DFT results

Formula	Space group	Case	Theory	Result
monoclinic Ba6Sc2Al4O15	No. 9	-	DD-RSH-CAM with spin-orbit coupling	calculated Eg 6.7 eV
AgMg2InTe4	I-42m	Sb on Te's site	the study of a defect (r²SCAN+rVV10, against HSE06's band edges, with one trapped carrier's self-interaction removed)	E_form (mid-gap Fermi level, growth conditions favoring the defect) 1.26 eV
rhombohedral Y2ZnAl3	No. 166	-	r²SCAN	ΔHf -0.5 eV atom⁻¹
monoclinic YbHf2Zr2N4	No. 12	-	r²SCAN	magnetic moment per atom 0.0 μB/atom